{"formula": "reaction Rh(acac)(cod)* → Rh(acac)* + cod* on Rh(111) precovered with 5.1 O per nm²", "case": "1.57 nm² cell, acac: acetylacetonate, cod: 1,5-cyclooctadiene", "xc": "rev-vdW-DF2", "remark": "this method missed its lab check on clean surfaces' barriers; the barrier may be far too high, as the path may not begin at the reactant's lowest pose; the clean surface's value is doubtful; only an estimate, as no saddle converged; it binds differently on the clean surface", "transition-state destabilization relative to the clean surface, both energies referenced to the gas (positive = less stable) [eV]": 1.24}
{"formula": "α-cristobalite SiO2(101) with 4.9 single silanols per nm²", "case": "reaction O-Co(C5H5)* + N2H4 → O-Co(NHNH2)* + CpH (co-reactant's ligand exchange; following O-H* + CoCp2 → O-Co(C5H5)* + CpH; the grafted Co is bonded to one O and one OH of the surface), 1.63 nm² cell", "xc": "HSE06-D3(BJ)//r²SCAN+rVV10", "remark": "r2SCAN+rVV10 missed its lab check on barriers; a lower path may exist; a spin crossing wasn't calculated; its electronic state is in doubt; the reference surface isn't in its lowest form", "ΔETS with reactants at infinite separation as reference [eV]": 0.64}
{"formula": "Re_3/ML-WS2 (ML = monolayer)", "case": "lowest form found, unreacted with the surface", "xc": "PBEsol", "remark": "the same calculation in r2SCAN+rVV10 missed its lab check; the intact adatom is only metastable; rests on an intact structure that is metastable against reacting with the surface", "Eb = [n E_adatom/slab − E_cluster/slab − (n − 1) E_slab]/n [eV]": 2.51, "ΔE for detaching one adatom to infinite separation on the surface [eV]": 4.33}
{"formula": "4H-SiC", "sg": "No. 186", "case": "(Ti(Si)–N(i)) defect complex, 4H polytype, charge +2, spin 1/2, on the quasi-cubic site of Si, about Cs symmetry, nucleus: N with 1 C at 1.26 Å, 1 Si at 1.83 Å and 1 Ti at 2.15 Å, part of the defect and with the most spin", "xc": "PBEsol on HSE06 geometries", "¹⁴N Fermi contact hyperfine constant [MHz]": 12.3, "nitrogen-14 anisotropic hyperfine parameter (A∥ − a)/2 [MHz]": 23.3, "quadrupolar coupling constant CQ for nitrogen-14 [MHz]": 2.36, "net spin within the atom's Voronoi cell [electrons]": 0.421}
{"formula": "clean β-Si3N4(0001) surface", "case": "O atom (in CHO; bonded to C, and to Si of the surface) of reacted HCOOH (split into OH (on Si) and CHO (on N and Si)), coverage 0.67 per nm²", "xc": "r²SCAN ΔSCF on r²SCAN+rVV10 geometries", "remark": "not checked against measurements; the surface is metastable, as it has a lower form; other products may be lower", "O 1s BE shift, initial-state part (reference: O bonded to C in gas-phase HCOOH) [eV]": 2.35}
{"formula": "polar o-ZrO2 with 12.5% of the cations replaced by Sc and 3.12% of the O sites left vacant as compensation", "case": "(001) film at +2% biaxial strain, one quasi-random Zr28Sc4O62 cell, uniform polarization reversal with the polar and spacer layers swapping roles", "xc": "HSE06 on r²SCAN+rVV10 geometries", "remark": "the polar phase is strongly distorted", "calculated energy band gap (at the transition state) [eV]": 5.29}
{"formula": "antipolar Pbca phase of Hf0.5Zr0.5O2 with Sr substituted on 3.12% of the cation sites and 1.56% of the O sites vacant for charge compensation", "case": "clamped to the polar phase's (001) plane at -1% biaxial strain, in its own lowest orientation, one quasi-random Zr16Hf15SrO63 cell", "xc": "r2SCAN", "remark": "not checked against measurements", "energy above the polar Pca2_1 film [meV per formula unit]": -18.6}
{"formula": "V_O+NH near the interface of amorphous Al2O3 on amorphous In3GaZn2O8", "case": "0.4 Å into the amorphous In3GaZn2O8 from interface 1", "xc": "r2SCAN", "remark": "one site in one model; a lower structure may be missing; its depth differs with its charge; not checked against measurements", "binding energy with respect to a gas-phase NH radical, positive when bound, with charge q = +2 before and after [eV]": 1.86}
{"formula": "HfSiO4", "sg": "No. 141", "case": "(B(Si)–Si(Hf)) defect complex, charge 0, spin 1/2, about C1 symmetry, nucleus: Hf with 8 O at 2.00 to 2.49 Å, 2.49 Å from the atom with the most spin", "xc": "PBEsol on HSE06 geometries", "remark": "a lower, rearranged state exists; the isotropic part lacks core polarization", "¹⁷⁷Hf Fermi contact hyperfine interaction [MHz]": -11.5, "¹⁷⁷Hf anisotropic hyperfine parameter b (A∥ = a + 2b) [MHz]": -0.42}
{"formula": "first-order saddle point along the gas-phase silylation pathway from PtCl2(CO)2 + SiHCl3 to Pt(SiCl3)Cl(CO)2 + HCl", "case": "singlet path, step 2 of 2", "xc": "ωB97X-D3(BJ)", "imaginary frequency ν‡ (absolute value) [1/cm]": 886, "length of the additional Pt-H bond between the two reactants [angstrom]": 1.70, "Mayer bond order of the additional Pt–H bond between the two reactants": 0.44, "Hirshfeld fragment charge (first reactant) [e]": 0.01}
{"formula": "amorphous In-Ga-Zn-O (In:Ga:Zn = 3:1:1)", "case": "O atom (bonded to 4 In; 2.86 Å from the defect) at interstitial H (charge -1; as a hydroxyl; nearest metals Ga at 2.4 Å, Zn at 2.5 Å, In at 2.6 Å, In at 2.8 Å and In at 2.9 Å)", "xc": "r2SCAN", "remark": "not checked against measurements; a learned potential made the glass; it may ionize in a larger cell; metals trap two of the electrons, and in HSE06 such forms are almost never as stable as charge +1; includes a lasting rearrangement of the glass; without the cell's charged background, about 0.2 eV higher per unit of positive charge; with the core hole its sign may differ", "initial-state ΔBE(O 1s) vs. the O mean in the defect-free film [eV]": 0.67, "O 1s binding energy shift in the initial-state approximation, relative to the same atom without the defect [eV]": 0.06}
{"formula": "diamond (C)", "case": "(Be(C)–O(C)) defect complex, charge -1, spin 1/2, about Cs symmetry, nucleus: C with 4 C at 1.49 to 1.55 Å, 1.49 Å from the atom with the most spin", "xc": "DD-PBE0 on HSE06 geometries", "isotropic ¹³C hyperfine coupling constant [MHz]": -25.5, "anisotropic ¹³C HFC A_aniso (A∥ = A_iso + 2A_aniso) [MHz]": 1.07, "net spin within the atom's Voronoi cell [electrons]": -0.004}
{"formula": "vitreous In2O3", "case": "one H2O molecule, at one cell's lowest site, centred 2.3 Å from the nearest atom of the undisturbed glass, closest contact H to O 1.50 Å, at rest", "xc": "r²SCAN+rVV10", "remark": "a learned potential made the glass; for the intact gas, which may also react with the glass; the energy may include a settling of the glass", "harmonic wavenumber ν̃ of the highest-frequency guest mode in a rigid glass matrix [1/cm]": 2960, "harmonic vibrational frequency of the guest's 2nd highest mode with the glass atoms frozen [1/cm]": 2390, "harmonic vibrational frequency of the guest's 3rd highest mode with the glass atoms frozen [1/cm]": 1660, "4th highest harmonic frequency from the guest-only partial Hessian [1/cm]": 1080, "5th highest harmonic frequency from the guest-only partial Hessian [1/cm]": 1000, "6th highest harmonic frequency from the guest-only partial Hessian [1/cm]": 820}
{"formula": "substitutional B on the Si site at the Si-terminated NiSi2(111)/Ta-terminated WC-type TaN(0001) coincidence interface", "case": "one solute atom per 0.88 nm², matched at 7:12 surface cells, rotated by 10.9°, TaN strained by -1% and -1%", "xc": "RPBE", "remark": "the same calculation in r2SCAN missed its lab check; an idealized interface, with no sites tried inside the TaN; the conductor would break within itself first", "solute-induced change in the work of separation per solute atom in the Rice-Wang model, solute on the NiSi2 side after fracture (negative = embrittling) [eV]": 0.74}
{"formula": "MoC", "sg": "No. 187", "case": "Ta(i)", "xc": "optB86b-vdW on r²SCAN geometries", "remark": "not checked against measurements; it pushes an atom of Mo off its site", "heat of solution of Ta from bulk tantalum [eV]": 8.24}
{"formula": "gas-phase ligand exchange VOCl3 + CH3CH(CH3)OH → VO(CH3CH(CH3)O)Cl2 + HCl", "xc": "ωB97X-D3(BJ)", "r_V–O (new bond in product 1) [angstrom]": 1.71, "Mayer's bond order for the new vanadium-oxygen bond in the first-listed product": 1.17, "partial atomic charge (Hirshfeld) on V in product 1 [e]": 0.49, "d(H–Cl) of the new bond in the second product [angstrom]": 1.28, "H–Cl Mayer bond order in the second product (new bond)": 0.99}